Ba2CuO6Re [Fm-3m] by r2SCAN => mean atomic volume 14 Å3/atom
K2PdPt2Se4 [Fmmm] by r2SCAN => mass per unit volume 6.18 g/cm3, formation energy with respect to competing phases 17 meV per atom, cohesive energy of the solid 3.82 eV per atom